Calculated properties

Formula	System	Functional	Remark	Calculated Ē(third-lowest majority-spin in-gap impurity band) − E_VBM [eV]	Calculated bottom of the third-lowest majority-spin impurity band in the gap (above the valence band edge) [eV]	Calculated top of the third-lowest majority-spin impurity band in the gap (above the valence band edge) [eV]	Filling of the third-lowest majority-spin impurity band in the gap [%]	Share on Mo of the third-lowest majority-spin impurity band in the gap [%]	Share on Mo's neighbors of the third-lowest majority-spin impurity band in the gap [%]
Mo-doped rutile GeO2 (P42/mnm) with 4.17% of the Ge sites substituted (1.5×10²¹ cm⁻³)	periodic array of neutral dopants, at the undoped r2SCAN lattice, no spin-orbit coupling	LAK on r2SCAN geometries	not checked against measurements	2.83	2.81	2.85	0.0	77	19